DFT results

When BaZn2P2 (I4/mmm) is calculated with hybrid DFT (HSE06), the computed smallest valence-to-conduction band separation at the same k-point is 1.00 eV.
When PtCuAsS2 (Cmc21, #36) is calculated with hybrid DFT (HSE06), the computed smallest valence-to-conduction band separation at the same k-point is 1.09 eV.
When SnTl4O4 (I41/a, #88) is calculated with DFT (r2SCAN), the computed smallest valence-to-conduction band separation at the same k-point is 2.18 eV.
When LiAuI4 (P21/c) is calculated with hybrid DFT (HSE06), the computed smallest valence-to-conduction band separation at the same k-point is 1.38 eV.
When SrTeS2 (P-421m) is calculated with hybrid DFT (HSE06), the computed smallest valence-to-conduction band separation at the same k-point is 2.11 eV.
When sphalerite-type cadmium telluride is calculated with hybrid DFT (HSE06), the computed smallest valence-to-conduction band separation at the same k-point is 1.51 eV. In the lab, it shows a band gap of 1.5 eV (sphalerite, at Γ).
We ran hybrid DFT (HSE06) on PbGeO3 (lead metagermanate) (R-3, #148) and found that its computed smallest valence-to-conduction band separation at the same k-point is 4.33 eV.
We ran hybrid DFT (HSE06) on SrZnSbH (P3m1) and found that its computed smallest valence-to-conduction band separation at the same k-point is 2.32 eV.
When SnS (tin(II) sulfide) (C2/m, #12) is calculated with HSE06+D3, the computed smallest valence-to-conduction band separation at the same k-point is 1.33 eV, the density is 5.45 g cm⁻³ and the decomposition energy ΔEd (compound minus competing phases) is 14 meV per atom. In the lab, SnS (herzenbergite, GeS type, Pnma) shows a density of 5.197 g/cm³ (298 K, X-ray diffraction). In the lab, SnS (α, orthorhombic) shows a smallest direct gap of 1.3 eV.
We ran hybrid DFT (HSE06) on SnAgSm3S7 (P63, #173) (remark: 4f levels left out) and found that its computed smallest valence-to-conduction band separation at the same k-point is 2.79 eV.
We ran HSE06+D3 on MnAg2Cl4 (Cmmm, #65) and found that its computed smallest valence-to-conduction band separation at the same k-point is 3.00 eV and its density is 4.26 g cm⁻³.
We ran hybrid DFT (HSE06) on K2Na3Au5H15 (C2/m) and found that its computed smallest valence-to-conduction band separation at the same k-point is 1.34 eV.
When TlRbI6 (Pmn21, #31) is calculated with r2SCANh, the computed smallest valence-to-conduction band separation at the same k-point is 2.56 eV, the computed band gap including spin-orbit coupling is 2.30 eV and the density is 4.99 g cm⁻³.
When Sr2Ca2InSb (P21/m) is calculated with hybrid DFT (HSE06), the computed smallest valence-to-conduction band separation at the same k-point is 0.06 eV.
We ran DFT (r2SCAN) on NbK2SbO6 (R-3m, #166) and found that its computed smallest valence-to-conduction band separation at the same k-point is 2.31 eV.
When LaTlSe3 (Pmmn, #59) is calculated with hybrid DFT (HSE06), the computed smallest valence-to-conduction band separation at the same k-point is 1.36 eV.
We ran hybrid DFT (HSE06) on BaPb2IF5 (P4/nmm) and found that its computed smallest valence-to-conduction band separation at the same k-point is 4.17 eV.
We ran DFT (r2SCAN) on KCa3C2O6F3 (P321, #150) and found that its computed smallest valence-to-conduction band separation at the same k-point is 5.79 eV.
When LiCdBSe3 (Cc) is calculated with r2SCAN+rVV10, the computed smallest valence-to-conduction band separation at the same k-point is 2.74 eV.
When wurtzite magnesium sulphide (P63mc, #186) is calculated with hybrid DFT (HSE06), the computed smallest valence-to-conduction band separation at the same k-point is 4.58 eV.
When LiKTe (P4/nmm, #129) is calculated with hybrid DFT (HSE06), the computed smallest valence-to-conduction band separation at the same k-point is 3.36 eV.
We ran hybrid DFT (HSE06) on TiK2Se2S (C2/c, #15) and found that its computed smallest valence-to-conduction band separation at the same k-point is 1.98 eV.
We ran hybrid DFT (HSE06) on CaTlLiO3 (C2/m, #12) and found that its computed smallest valence-to-conduction band separation at the same k-point is 2.79 eV.
When Mo2TeS3 (P3m1) is calculated with hybrid DFT (HSE06), the computed smallest valence-to-conduction band separation at the same k-point is 1.13 eV.
When CuBO2 (R-3m, #166) is calculated with hybrid DFT (HSE06), the computed smallest valence-to-conduction band separation at the same k-point is 3.30 eV.
We ran hybrid DFT (HSE06) on Ga2BAs3O12 (C2, #5) and found that its computed smallest valence-to-conduction band separation at the same k-point is 5.99 eV, its density is 3.56 g cm⁻³ and its decomposition energy ΔEd (compound minus competing phases) is 12 meV per atom.
When HgCl2 (mercury dichloride) (Pnma, #62) is calculated with hybrid DFT (HSE06), the computed smallest valence-to-conduction band separation at the same k-point is 4.11 eV. Measurements on it find a band gap of 4.4 eV.
When Au2S (Pn-3m) is calculated with hybrid DFT (HSE06), the computed smallest valence-to-conduction band separation at the same k-point is 2.97 eV and the density is 9.47 g cm⁻³. Measurements on it find a density of 11 g/cm³ (cubic, 298 K).
We ran hybrid DFT (HSE06) on AlAsO4 (Cmcm) and found that its computed smallest valence-to-conduction band separation at the same k-point is 5.17 eV, its density is 4.36 g cm⁻³ and its decomposition energy ΔEd (compound minus competing phases) is 73 meV per atom. When AlAsO4 (alarsite, P3121) is measured, the density is 3.32 g/cm³.
When ScAuBeS3 (P3m1, #156) is calculated with hybrid DFT (HSE06), the computed smallest valence-to-conduction band separation at the same k-point is 2.49 eV.
When GaKTe2 (I-42d, #122) is calculated with hybrid DFT (HSE06), the computed smallest valence-to-conduction band separation at the same k-point is 2.13 eV.
When AuNaTe (Pmma, #51) is calculated with hybrid DFT (HSE06), the computed smallest valence-to-conduction band separation at the same k-point is 1.96 eV.